C4HN5 (space group P21/c), 4 GPa
functional: DD-r2SCANH
calculated lowest direct bandgap: 6.234 eV